F⁻-mediated splitting of NbO(OH)2-ONbO(OH)2 (Nb2O5 model cluster) at its Nb–O bond under aqueous conditions, 3 further explicit waters, etchant at 1 mol/L, a path on which the metal first binds the new group; PBE0-D3(BJ)/SMD//B3LYP-D4 (remark: this method missed its lab check; rough, as its top isn't a saddle; the metal has fewer neighbors than in many solids, so may react far more easily than its film; the metal may hold too few waters; ωB97M-V's barriers on metals are below measured ones; forms with a further bridge, which can be much lower, were left out); Gibbs energy of activation at 25 °C taken as the largest increase from the reactants or any preceding minimum: 36.2 kJ/mol; log10 k (Eyring, per bond, k in s⁻¹, 25 °C, 1 M etchant): 6.5